SrMg3C8 (#8) was studied in RPA@r2SCAN, where its formation energy from the elements equals 0.17 eV/atom.
CoPtCu (P4mm) was studied in DFT (PBEsol), where its formation energy from the elements equals -0.02 eV/atom.
Within DFT (PBEsol), Sr3ZnNb2O9 (#164) is found to have a formation energy from the elements of -2.82 eV/atom.
CaC12 (P6/mmm) was studied in PET-OMat-S (machine-learned potential) (remark: doubtful: it includes the strain energy of another functional's geometry), where its formation energy from the elements equals -0.11 eV/atom.